compound & space group & system & theory & remark & result \\
\hline
tetragonal NaAlSe$_{2}$ & I4/mcm, no. 140 & (1 0 0) surface plane, 7.5 Å thick layer & DFT-PBEsol & - & electron affinity (EA) 3.56 eV \\
monoclinic CdMg$_{4}$ZnO$_{6}$ & Cm, no. 8 & neutral native Cd interstitial, 36-atom host supercell & DFT-PBEsol & - & calculated largest energy gap near the Fermi level 1.024 eV; calculated energy gap between occupied and unoccupied states 0.941 eV \\
orthorhombic Ca$_{5}$SbP$_{2}$ & Fmmm, no. 69 & Bi substituting for P, sublattice concentration 1/8 & DFT-HSE06 & - & electronic density of states near the Fermi level (within about 0.4 eV) 0.253 states/eV per atom \\
orthorhombic GaAl$_{3}$Sb$_{4}$ & Amm2, no. 38 & As substituting for Sb (next to 4 Al), sublattice concentration 1/16 & DFT-HSE06 & doubtful: it includes the strain energy of another functional's geometry & energy of substitution -0.53 eV \\
MgCd3Se4 & P3m1 & S substituting for Se (site 1 of 4), 1 in 16 & DD-r2SCANH & - & calculated largest energy gap near the Fermi level 2.428 eV; calculated energy gap between occupied and unoccupied states 2.428 eV \\
tetragonal Cd$_{2}$ZrScBi$_{2}$ & P$\bar{4}$m2, no. 115 & - & DFT-PBEsol & - & calculated bandgap 0.00 eV \\
hexagonal indium nitride & - & P substituting for In, sublattice concentration 1/24 & DFT-r2SCAN & - & energy of substitution 0.18 eV \\
Pb4Sb2O & I4mm & - & DFT-r2SCAN & - & atomic volume 28.8 A^3/atom \\